First-principles data

spin-polarised G₀W₀@r2SCAN (with PBEsol+U's spin-orbit coupling added) run on Li2MnWO6 (R3), start: r²SCAN finished: band gap by G0W0 from r2SCAN with spin-orbit coupling = 2.45 eV, splitting of the conduction edge between the spins by G0W0 from r2SCAN with spin-orbit coupling = 0.00 eV, margin from the conduction edge up to the lowest empty d level by G0W0 from r2SCAN with spin-orbit coupling = 0.00 eV